An O atom (in C6H14O3V; bonded to V) of the adsorbed product of the step O-H* + VO(OiPr)3 → O-VO(OiPr)2* + iPrOH on hydroxylated m-HfO$_{2}$(-111) with terminal and bridging OH coverages of 2.3 and 2.3 nm⁻² (coverage 0.76 per nm²) was studied in HSE06 ΔSCF on r²SCAN+rVV10 geometries (remark: not checked against measurements; the product may have lower forms), where its core-level O 1s binding-energy shift (relative to O bonded to V in gaseous VO(OiPr)3) equals -0.79 eV. An O atom (neighbours Ga at 1.88 Å (which has 4 O), Ga at 1.95 Å (5 O), Ga at 1.95 Å (4 O); 3.85 Å from the defect) at an O vacancy (charge 0; the missing O was bonded to 2 Ga and 1 Zn; nearest metals Ga at 1.5 Å, Ga at 1.6 Å, Zn at 2.7 Å, Ga at 3.0 Å and Ga at 3.5 Å) in amorphous InGaZnO_x (In/Ga/Zn molar ratio 1/4/1) was studied in LAK ΔSCF on r²SCAN geometries (remark: not checked against measurements; a learned potential made the glass), where its core-level O 1s binding-energy shift (relative to its element's mean in the defect-free film) equals 0.88 eV. An O atom (bonded to 2 Si of the surface; O-surface Si 1.63 to 1.71 Å) of reacted RuO4 (split into ORu (on Si) and 3 × O (on Si)) on Si(100)-(2×1) with one NH$_{2}$ and one H coadsorbed on each dimer in a non-alternating arrangement along the row (coverage 0.85 per nm²) was studied in HSE06 ΔSCF on r²SCAN+rVV10 geometries (remark: not checked against measurements; other products may be lower), where its core-level O 1s binding-energy shift (relative to O bonded to Ru in gaseous RuO4) equals -4.46 eV. Within HSE06 ΔSCF, an O atom (bonded to 1 H at 1.00 Å and 3 Hf at 2.15 to 2.29 Å; bonded to the added H; 3.5 Å into the amorphous HfO2 from the interface) at an O vacancy with added H (charge +3; 2.7 Å into the amorphous HfO2 from the interface) in a stack of non-crystalline HfO$_{2}$ layer over a non-crystalline InGaZnO$_{4}$ underlayer (remark: atoms' shifts narrowly missed their lab check; one small model of the interface; includes a wider rearrangement of the stack; atoms move off their sites; the passivant doesn't stay bonded at the defect) is found to have a core-level O 1s binding-energy shift (relative to the same atom without the defect) of 1.51 eV. Within r²SCAN ΔSCF, a hydroxyl's O at interstitial H (charge +1) in amorphous In-Ga-Zn oxide (In:Ga:Zn = 3:2:1) (remark: a learned potential made the glass; without the cell's charged background, about 0.2 eV higher per unit of positive charge; some sites include a lasting rearrangement of the glass) is found to have a core-level O 1s binding-energy shift (relative to its element's mean in the defect-free film, mean over 32 sites) of 1.41 eV, a core-level O 1s binding-energy shift (relative to its element's mean in the defect-free film, lowest of 32 sites) of 0.76 eV, a core-level O 1s binding-energy shift (relative to its element's mean in the defect-free film, highest of 32 sites) of 2.18 eV, a core-level O 1s binding-energy shift (relative to its element's mean in the defect-free film, mean over the 3 sites where it's bonded to 1 Ga and 1 Zn) of 1.66 eV, a core-level O 1s binding-energy shift (relative to its element's mean in the defect-free film, mean over the 4 sites where it's bonded to 2 In) of 1.09 eV and a core-level O 1s binding-energy shift (relative to its element's mean in the defect-free film, mean over the 8 sites where it's bonded to 2 In and 1 Ga) of 1.67 eV. Within r²SCAN ΔSCF on HSE06 geometries, an O atom (bonded to 1 C at 1.44 Å and 1 Al at 1.75 Å with an angle of 138°; 2.4 Å from the defect's centre; 0.5 Å into the amorphous Al2O3 from the interface at the C face (000-1) of 4H-SiC) at an O vacancy (charge -1; spin moment 1 μB; 1.8 Å into the amorphous Al2O3 from the interface at the C face (000-1) of 4H-SiC) in a stack of Al2O3 on 4H-SiC(0001) (remark: atoms' shifts narrowly missed their lab check; one small model of the interface; the mean of any spin-split line) is found to have a core-level O 1s binding-energy shift (relative to the mean line inside the amorphous Al2O3 without the defect) of -0.84 eV. Be substituting for Si neighboring O substituting for C in 4H-SiC (4H polytype, charge 0, on the C site with 4 Si at 1.88 to 1.90 Å and the Si site with 4 C at 1.88 to 1.89 Å, atom: O with 3 Si at 1.86 Å, part of the defect) was studied in PBEsol ΔSCF on r²SCAN geometries (remark: such values missed their lab check), where its core-level O 1s binding-energy shift (relative to O on C's site at charge +2) equals -0.98 eV. Within LAK ΔSCF on r²SCAN geometries, an O atom (neighbours Zn at 1.88 Å (which has 3 O), In at 2.06 Å (4 O), In at 2.12 Å (5 O); 2.43 Å from the defect) at an O vacancy (charge +2; the missing O was bonded to 3 In and 1 Ga; nearest metals In at 2.4 Å, In at 2.5 Å, Ga at 2.6 Å, In at 2.8 Å and Zn at 3.4 Å) in amorphous InGaZnO_x (In/Ga/Zn molar ratio 5/1/6) (remark: not checked against measurements; a learned potential made the glass; without the cell's charged background, about 0.2 eV higher per unit of positive charge) is found to have a core-level O 1s binding-energy shift (relative to its element's mean in the defect-free film) of 0.29 eV. Within r²SCAN ΔSCF, the O atom (of those within 4 Å) whose 1s level changes most at an O vacancy (charge 0) in amorphous InGaZnO_x (In/Ga/Zn molar ratio 1/1/2) (remark: not checked against measurements; a learned potential made the glass; some sites may ionize in a larger cell; some sites aren't minima in HSE06; some sites include a lasting rearrangement of the glass) is found to have a core-level O 1s binding-energy shift (relative to its element's mean in the defect-free film, mean over the 3 sites where it's bonded to 1 In, 1 Ga and 1 Zn) of -0.17 eV and a core-level O 1s binding-energy shift (relative to its element's mean in the defect-free film, mean over the 7 sites where it's bonded to 1 In, 1 Ga and 2 Zn) of 0.04 eV. An O atom (neighbours Zn at 1.89 Å (which has 4 O), Zn at 1.96 Å (4 O), Zn at 2.07 Å (5 O), In at 2.24 Å (6 O); 3.65 Å from the defect) at an O vacancy holding one H (charge -1; as H on metal; the missing O was bonded to 2 In and 2 Zn; nearest metals Zn at 1.8 Å, In at 2.3 Å, In at 2.4 Å, Zn at 2.7 Å and Zn at 3.6 Å) in amorphous In-Zn oxide (In:Zn = 1:5) was studied in LAK ΔSCF on r²SCAN geometries (remark: not checked against measurements; a learned potential made the glass; it may ionize in a larger cell; metals trap two of the electrons, and in HSE06 such forms are almost never as stable as charge +1; without the cell's charged background, about 0.2 eV higher per unit of positive charge), where its core-level O 1s binding-energy shift (relative to its element's mean in the defect-free film) equals -0.48 eV. An O atom (of a hydroxyl; neighbours Ga at 1.87 Å (which has 4 O), Ga at 1.96 Å (3 O); H at 0.969 Å; 0.97 Å from the defect) at an O vacancy holding two H (charge +2; as one H on metal and a hydroxyl; the missing O was bonded to 2 Ga and 1 Zn; nearest metals Ga at 1.8 Å, Ga at 1.9 Å, Zn at 3.2 Å, Ga at 3.4 Å and Ga at 3.5 Å) in a-GaZnO (Ga:Zn = 2:1) was studied in r²SCAN ΔSCF (remark: a learned potential made the glass; without the cell's charged background, about 0.2 eV higher per unit of positive charge), where its core-level O 1s binding-energy shift (relative to its element's mean in the defect-free film) equals 1.97 eV. Within HSE06 ΔSCF on r²SCAN geometries, an O atom (neighbours Ga at 1.94 Å (which has 3 O), Zn at 1.95 Å (4 O), In at 2.04 Å (5 O); 2.61 Å from the defect) at an O vacancy with one H 2.1 Å away (charge -1; as H on metal; the missing O was bonded to 2 Ga and 1 Zn; the metals nearest to the vacant site are Ga at 1.4 Å, Ga at 1.4 Å, Zn at 1.9 Å, Ga at 3.8 Å and In at 3.8 Å) in InGaZnO$_{4}$ in a low-density amorphous state at 5.24 g/cm³ (remark: not checked against measurements; a learned potential made the glass; metals trap two of the electrons, and in HSE06 such forms are almost never as stable as charge +1; without the cell's charged background, about 0.2 eV higher per unit of positive charge) is found to have a core-level O 1s binding-energy shift (relative to its element's mean in the defect-free film) of -0.50 eV.